We ran r2SCAN on orthorhombic Hf$_{3}$O$_{3}$N$_{2}$ (space group Cmc2$_{1}$, no. 36) and found that its conduction-band effective mass is 1.60 m_0.
We ran r2SCAN+rVV10 on FrPt2S3 (space group R-3m) and found that its conduction-band effective mass is 0.55 m_0.